DFT results

[PBEsol ΔSCF on r2SCAN+rVV10 geometries] clean (0001) face of Al2O3 in the alpha phase, Cl atom (bonded to Ti) of intact adsorbed TiCl4, at a coverage of 0.73/nm² (remark: its lab check passed, but had no case like this; partly dissociated, with a bond stretched by over 18%): Cl 2p3/2 XPS peak position on a binding-energy scale zeroed at the adsorbate-free surface's vacuum level and calibrated with one measured line = 203.41 eV
[HSE06 ΔSCF on r2SCAN+rVV10 geometries] α-cristobalite SiO2(101) surface with 4.9 Si-CH3 groups per nm², Cl atom (bonded to Al) of intact adsorbed AlMe2Cl, at a coverage of 0.61/nm² (remark: its lab check passed, but had no case like this): Cl 2p3/2 XPS peak position on a binding-energy scale zeroed at the adsorbate-free surface's vacuum level and calibrated with one measured line = 203.26 eV
[RPBE ΔSCF on r2SCAN+rVV10 geometries] adsorbate-free Mo(110), Cl atom (in Cl2Ti; bonded to Ti, and to 3 Mo of the surface) of the adsorbed product of the step TiCl3* → TiCl2* + Cl* (earlier: TiCl4 dissociates at its bond to Cl), at a coverage of 0.89/nm² (remark: its lab check passed, but had no case like this; the product may have lower forms): chlorine 2p3/2 electron binding energy below the Fermi level after calibration against a single experimental peak = 199.86 eV
[RPBE ΔSCF on r2SCAN+rVV10 geometries] adsorbate-free Pd(111), Cl atom (in ClMoO2; bonded to Mo, and to Pd of the surface) of the adsorbed product of the step MoO2Cl2 → MoO2Cl* + Cl*, at a coverage of 0.95/nm² (remark: its lab check passed, but had no case like this; the product may have lower forms): chlorine 2p3/2 electron binding energy below the Fermi level after calibration against a single experimental peak = 198.47 eV
[RPBE ΔSCF on r2SCAN+rVV10 geometries] bare C54-TiSi2(001), Cl atom (bonded to Ti of the surface) of reacted SiCl4 (split into Cl3Si (on Si and Ti) and Cl (on Ti)), coverage 0.64 per nm² (remark: its lab check passed, but had no case like this; the thin slab distorts; the surface is metastable, as it has a lower form; other products may be lower): chlorine 2p3/2 electron binding energy below the Fermi level after calibration against a single experimental peak = 198.09 eV
[r2SCAN ΔSCF on r2SCAN+rVV10 geometries] a-InGaZnO4 with OH coverage of 6.9 nm⁻², Cl atom (bonded to In; accepting an H bond from O; one of 2 alike) of intact adsorbed InCl3, at a coverage of 0.86/nm² (remark: its lab check passed, but had no case like this; one small patch, and a learned potential made the glass; the surface is metastable, as it has a lower form; partly dissociated, with a bond stretched by over 18%; a bond of the surface opens): Cl 2p3/2 XPS peak position on a binding-energy scale zeroed at the adsorbate-free surface's vacuum level and calibrated with one measured line = 203.61 eV
[r2SCAN ΔSCF on r2SCAN+rVV10 geometries] β-Si3N4(0001) (6.0 NH2/nm², 6.0 NH/nm²), Cl atom (bonded to Hf; accepting an H bond from N; one of 3 alike) of intact adsorbed HfCl4, at a coverage of 0.67/nm² (remark: its lab check passed, but had no case like this): Cl 2p3/2 XPS peak position on a binding-energy scale zeroed at the adsorbate-free surface's vacuum level and calibrated with one measured line = 203.51 eV
[PBEsol ΔSCF on r2SCAN+rVV10 geometries] clean RuAl(110), Cl atom (bonded to Al and 2 Ru of the surface) of reacted AlCl3 (split into AlCl2 (on Ru) and Cl (on Al and Ru)), at a coverage of 1.00/nm² (remark: its lab check passed, but had no case like this; other products may be lower): chlorine 2p3/2 electron binding energy below the Fermi level after calibration against a single experimental peak = 198.96 eV